Calculated properties

At the rMS-RPBEl level, Ba2ScBiO6 (Fm-3m, no. 225) shows a calculated direct gap Eg,dir of 1.881 eV.
According to B3PW91, SrMgO2 (P4/nmm, no. 129) (on the lattice of BaMgO2) has a calculated direct gap Eg,dir of 4.601 eV.
At the HSE06 hybrid DFT level, ordered InP0.75Sb0.25 (Amm2, no. 38) shows a calculated direct gap Eg,dir of 0.320 eV.
According to GGA-PBEsol, In3Ga2AlP6 (P3m1, no. 156) has a calculated direct gap Eg,dir of 0.560 eV.